DFT results

GGA-PBEsol predicts that monoclinic La2PtGa (P2_1/m) has a D(E) averaged from about 0.4 eV below to about 0.4 eV above EF of 0.988 states/eV per atom.

r²SCAN predicts that the (001) surface plane of monoclinic Mg5Ga2 (pentamagnesium digallide) (C2/c) (6.8 Å film) has a vacuum work function of 3.87 eV.

GGA-PBEsol gives the (11-20) rhombohedral InSbSe2 surface (R-3m) (10.4 Å film) a γ_surf of 0.43 J/m^2.

r2SCAN+rVV10 gives S replacing N (next to 1 Cr, 1 Ti and 4 W) in tetragonal TiWCr2N2 (P4mm) (1 in 8) a substitution energy of 3.91 eV.

r²SCAN predicts that a neutral Sb-on-Rh antisite in VRhSb (F-43m) (24-atom cell) has a D(E) averaged from about 0.4 eV below to about 0.4 eV above EF of 0.625 states/eV per atom, a spin polarisation of the electronic states near the Fermi level of 84.24 %, a net magnetic moment of the simulation cell (spin only) of 13.99 μ_B and a largest atomic spin magnetic moment of 1.950 μ_B.

r²SCAN gives the (11-20) trigonal SrFeO6I surface (P312) (5.2 Å film) (remark: not the ground state) an ionization potential of 6.35 eV.

GGA-PBEsol gives the (100) tetragonal Au3In4Sn2 surface (I-4m2) (7.0 Å film) (remark: doubtful: the cell's symmetry or starting geometry may have kept it from a lower structure) a γ_surf of 0.68 J/m^2.

PET-OMAD-S (machine-learned potential) gives the (110) surface of Rh4Al (I4/m) (8.4 Å film) a γ_surf of 2.66 J/m^2.

r²SCAN predicts that the (101) surface of RbIF (I4/mmm) (8.1 Å film) has an electron affinity (EA) of 2.62 eV.

OFR2 predicts that hexagonal Hf5Si3 (P6_3/mcm) has a D(E) averaged from about 0.4 eV below to about 0.4 eV above EF of 0.483 states/eV per atom.

GGA-PBEsol predicts that Cd replacing Au in rhombohedral Sc4Ir2Au (R-3m) (1 in 4) has a substitution energy of 1.22 eV.

HSEsol gives the (100) tetragonal LiAgMoO4 surface (I-4) (10.1 Å film) an ionization potential of 8.12 eV.

PET-OMat-S (machine-learned potential) gives a neutral Nb vacancy defect (next to 4 Mo and 4 Nb) in tetragonal Nb3Mo (P4/mmm) (32-atom cell, Mo-rich) a formation energy E_f of 3.32 eV.

GGA-PBEsol gives the (010) orthorhombic La2AlSi surface (Amm2) (11.2 Å film) a γ_surf of 1.20 J/m^2.

GGA-PBEsol predicts that orthorhombic K2Li2SnTe4 (Fmm2) has a volume of 30.7 Å³ per atom.

WC predicts that the (100) tetragonal Hf2TiCrN4 surface (I-4m2) (6.6 Å film) has a calculated band gap of 0.00 eV.

EV93 gives tetragonal Cu2SiSe4 (I-42m) a D(E) averaged from about 0.4 eV below to about 0.4 eV above EF of 0.718 states/eV per atom.

GGA-PBEsol predicts that the (110) surface of ScRh4 (I4/m) (4.3 Å film) has a γ_surf of 2.60 J/m^2.

PET-OMAD-S (machine-learned potential) predicts that a neutral Ba vacancy defect in rhombohedral Ba2Pd6SnP (R-3m) (30-atom cell, from the pure elements) has a formation energy E_f of 3.62 eV.

r²SCAN predicts that the (010) orthorhombic Fe11Si surface (Cmmm) (17.7 Å film) has a D(E) averaged from about 0.2 eV below to about 0.2 eV above EF of 0.622 states/eV per atom, a spin polarisation of the electronic states near the Fermi level of -52.54 % and a largest atomic spin magnetic moment of 3.007 μ_B.

PET-OMat-S (machine-learned potential) predicts that stannite Cu2HgGeTe4 (I-42m) has a VRH shear modulus G of 18.43 GPa, a polycrystalline Young's modulus (Hill) of 48.73 GPa, an elastic stiffness coefficient c11 of 61.70 GPa, an elastic stiffness coefficient c12 of 39.07 GPa, an elastic stiffness coefficient c13 of 37.89 GPa and an elastic stiffness coefficient c33 of 58.10 GPa.

HSE gives neutral antisite Cu on the Lu sublattice in tetragonal LaLuCu2O2Se2 (P4mm) (32-atom cell, from the pure elements) (remark: doubtful: it includes the strain energy of another functional's geometry) a formation energy E_f of 7.50 eV.

r²SCAN gives monoclinic Nb3WNi4Ge4 (Pm) a D(E) averaged from about 0.4 eV below to about 0.4 eV above EF of 0.537 states/eV per atom and a ΔE_mix vs. Pnma NbNiGe and Pnma WNiGe of -6.569 meV/atom.

rVV10 gives a free-standing 2D crystal of orthorhombic MoO2Cl2 (molybdenum(VI) dichloride dioxide) (Pmc2_1) (1 layer) an ionization potential of 8.15 eV.